Calculated properties

compound	space group	method	remark	E_mix (ref. HfNiAl5 and ScNiAl5, both P4/mmm) [meV/atom]
HfScNi2Al10	I4/mmm	MS-PBEl	doubtful: it includes the strain energy of another functional's geometry	0.262